First-principles data

formula & system & method & shortest distance from the molecule's H to the surface's Cu [Å] & net Bader charge of the adsorbed molecule [e] \\
\hline
pristine Cu(111) & bis(ethylcyclopentadienyl)ruthenium adsorbed, 0.88 nm² cell & r2SCAN+rVV10 & 2.29 & -0.06 \\